Computed values

KInSe2 [P-3m1] was studied in vdW-DF3-opt1, where its electron band mass equals 0.14 m_0. Hf2N2Se [P63/mmc] was studied in PBEsol, where its electron band mass equals 0.42 m_0. Within r2SCAN, KPS2 [P-3m1] is found to have an electron band mass of 0.23 m_0. Te4Bi3AsSe2 [Cm] was studied in r2SCAN+D3(BJ), where its electron band mass equals 0.16 m_0. Within LDA, Na3Li2I5 [Imm2] is found to have an electron band mass of 0.29 m_0. MgZn5SSe5 [Pm] was studied in r2SCAN+D4, where its electron band mass equals 0.15 m_0. Within r2SCAN, HfHgS2 [R-3m] (remark: doubtful: the gap is so narrow that the bands may be inverted) is found to have an electron band mass of 0.43 m_0. Within PBEsol, ScGaAl2N4 [P-42m] is found to have an electron band mass of 0.31 m_0. Within HSE06, HgSc4Sb4S [R3m] is found to have an electron band mass of 0.42 m_0. CsInH4 [F-43m] was studied in PBEsol, where its electron band mass equals 0.60 m_0. Zr3GeO8 [P-43m] was studied in HSE06, where its electron band mass equals 2.14 m_0. FrCsAt2 [P4/mmm] was studied in LDA, where its electron band mass equals 0.20 m_0. Pb3CdTe4 [C2/m] was studied in PBEsol (remark: doubtful: the gap is so narrow that the bands may be inverted), where its electron band mass equals 0.16 m_0. Within rVV10, CAl4Cl6O [R3m] is found to have an electron band mass of 1.58 m_0. Ba3Sr3As2PBr3 [Cm] was studied in GAM (remark: doubtful), where its electron band mass equals 0.49 m_0. Within r2SCAN, Cs2TeBr4I2 [C2/m] (remark: doubtful) is found to have an electron band mass of 0.39 m_0.